Calculated properties

When the Sc_{Zr}–V_{O} complex in monoclinic ZrO2 in P2_1/c, #14 (charge 0, spin 1/2, on the O site with 3 Zr at a mean 2.09 Å, about C1 symmetry, nucleus: Zr with 6 O at 2.04 to 2.26 Å, 3.45 Å from the atom with the most spin) is calculated with HSE (remark: hardly checked against measurements for such a metal; much of the isotropic part may be the PAW potential's error; the isotropic part is numerically unsure by about 3 MHz; the orbital term is left out, and may be large; the isotropic part lacks core polarization), the isotropic ⁹¹Zr hyperfine coupling a is -38.8 MHz.
We ran r2SCAN on HSE06 geometries on the W_{Hf}–H_{i} complex in HfZrO4 in Pc, #7 (polar orthorhombic phase, Hf and Zr in alternate (001) planes, charge +1, spin 1, about C1 symmetry, nucleus: Zr with 7 O at 2.03 to 2.27 Å, 3.37 Å from the atom with the most spin) (remark: hardly checked against measurements for such a metal; the isotropic part is numerically unsure by about 3 MHz; the isotropic part lacks core polarization; in a test radical the isotropic part was over 25% off the all-electron value) and found that its isotropic ⁹¹Zr hyperfine coupling a is -6.74 MHz.